amorphous InGaZnO4 (cooled at 270 K/ps), O atom (bonded to 1 In and 2 Ga at 1.92 to 2.14 Å), defect-free, quenched sample 2 | HSE06 on r2SCAN geometries (remark: such values missed their lab check; a learned potential made the glass; the sign means little, as η is near 1) | quadrupole coupling C_Q of ¹⁷O: -3.47 MHz